Computed values

When the (11-20) surface of VBGe2 (P3m1) (5.4 Å film) is calculated with PET-MAD-S 1.6 (machine-learned potential), the surface energy is 0.64 J/m². When a monoclinic Nb6C5(110) slab (slab thickness = 4.5 Å) is calculated with SevenNet-0 (machine-learned potential), the surface energy is 2.12 J/m². We ran DFT-PBE on a Ti3TaNi2Al6(100) slab (P2/m) (slab thickness = 6.7 Å) (remark: doubtful: it includes the strain energy of another functional's geometry) and found that its surface energy is 1.59 J/m². When the (11-20) surface of SnGe2SeTe2 (P3m1) (8.4 Å film) is calculated with PW91 (remark: doubtful: it includes the strain energy of another functional's geometry), the surface energy is 0.22 J/m². When a wurtzite magnesium telluride(11-20) slab (slab thickness = 16.0 Å) is calculated with DFT-r2SCAN (remark: doubtful: it includes the strain energy of another functional's geometry), the surface energy is 0.36 J/m². We ran DFT-PBEsol on a NbW2CN2(100) slab (C2) (slab thickness = 6.1 Å) and found that its surface energy is 3.49 J/m². When a HfSnS4(110) slab (Imma) (slab thickness = 5.1 Å) is calculated with DFT-PBE (remark: doubtful: it includes the strain energy of another functional's geometry), the surface energy is 0.34 J/m². We ran optB88-vdW on a Sc2Pt3Si2(010) slab (Pbam) (slab thickness = 13.0 Å) (remark: doubtful: it includes the strain energy of another functional's geometry) and found that its surface energy is 1.96 J/m². We ran MACE-MPA-0 (machine-learned potential) on a Ta2NbC3(10-10) slab (P-3m1) (slab thickness = 5.4 Å) and found that its surface energy is 3.01 J/m². We ran DFT (LDA) on the (0001) surface of alpha-quartz GeO2 (P3221) (5.7 Å film) (remark: doubtful: it includes the strain energy of another functional's geometry) and found that its surface energy is 1.91 J/m². When a rutile tin(IV) oxide(110) slab (slab thickness = 10.1 Å) is calculated with TPSS (remark: doubtful: it includes the strain energy of another functional's geometry), the surface energy is 1.16 J/m². Measurements on TiC (Fm-3m) find a mean surface energy of 1.19 J/m² (face). We ran DFT-PBEsol on a zinc blende titanium(IV) carbide(110) slab (F-43m) (slab thickness = 10.0 Å) (remark: doubtful: it includes the strain energy of another functional's geometry) and found that its surface energy is 2.04 J/m². We ran DFT (LDA) on a GeSi4C(010) slab (Imm2) (slab thickness = 5.4 Å) and found that its surface energy is 1.50 J/m². When a Na2LiNi3O6(001) slab (P-1) (slab thickness = 12.4 Å) is calculated with PET-OMat-S (machine-learned potential), the surface energy is 0.58 J/m². When a CoNiSi2(001) slab (P2_1) (slab thickness = 13.3 Å) is calculated with DFT-PBEsol, the surface energy is 1.52 J/m². When the (11-20) surface of AuInTe2 (P3m1) (6.8 Å film) is calculated with PET-MAD-S 1.6 (machine-learned potential), the surface energy is 0.21 J/m². Measurements on Ta (bcc, Im-3m) find a mean surface energy of 2.8 J/m². We ran DFT (LDA) on an α-elemental tantalum(111) slab (slab thickness = 12.5 Å) and found that its surface energy is 3.03 J/m². We ran DFT (LDA) on a titanium(II) oxide(10-10) slab (P-62m) (slab thickness = 16.0 Å) (remark: doubtful: it includes the strain energy of another functional's geometry) and found that its surface energy is 2.40 J/m². We ran DFT-PBEsol on a Pt2Mo-type VNi2(010) slab (slab thickness = 3.6 Å) (remark: doubtful: it includes the strain energy of another functional's geometry) and found that its surface energy is 3.51 J/m². When a Cu2InScO4(11-20) slab (P-3m1) (slab thickness = 8.3 Å) is calculated with DFT-PBE, the surface energy is 0.88 J/m². When the (010) surface of orthorhombic PtSi (Pnma) (5.4 Å film) is calculated with PBE+rVV10L (remark: doubtful: it includes the strain energy of another functional's geometry), the surface energy is 1.74 J/m². In the lab, SiO2 (phase not stated) shows a mean surface energy of 0.287 J/m². When an α-cristobalite silicon(IV) oxide(100) slab (slab thickness = 7.6 Å) is calculated with Tersoff (force field), the surface energy is 1.29 J/m². We ran rev-vdW-DF2 on a wurtzite aluminium arsenide(10-10) slab (slab thickness = 10.4 Å) (remark: doubtful: it includes the strain energy of another functional's geometry) and found that its surface energy is 0.79 J/m². When the (110) surface of Mg3ZnS4 (P4/mmm) (10.2 Å film) is calculated with RPBE (remark: doubtful: it includes the strain energy of another functional's geometry), the surface energy is 0.24 J/m². When a Ru5Rh(100) slab (C2/m) (slab thickness = 19.6 Å) is calculated with DFT-PBE (remark: doubtful: it includes the strain energy of another functional's geometry), the surface energy is 2.55 J/m². When an ordered InBr0.5I0.5(010) slab (Amm2) (slab thickness = 7.0 Å) is calculated with PET-MAD-S 1.6 (machine-learned potential), the surface energy is 0.21 J/m². When the (11-20) surface of ZnPtAs2 (R3m) (6.1 Å film) is calculated with SevenNet-l3i5 (machine-learned potential), the surface energy is 0.21 J/m². When a Cu4Al(0001) slab (R-3m) (slab thickness = 10.4 Å) is calculated with PET-OMat-S (machine-learned potential), the surface energy is 1.44 J/m². When a HfAl(11-20) slab (P-6m2) (slab thickness = 10.7 Å) is calculated with PET-OMat-S (machine-learned potential), the surface energy is 1.37 J/m². When an ordered Al0.5Ga0.5P(11-20) slab (P3m1) (slab thickness = 5.8 Å) is calculated with PET-OMat-S (machine-learned potential), the surface energy is 0.77 J/m². When a TaMo(010) slab (Cmmm) (slab thickness = 14.0 Å) is calculated with PET-MAD-S 1.6 (machine-learned potential), the surface energy is 2.64 J/m². When an ordered W0.5Mo0.5(001) slab (Imma) (slab thickness = 9.0 Å) is calculated with PET-OMat-S (machine-learned potential), the surface energy is 2.99 J/m².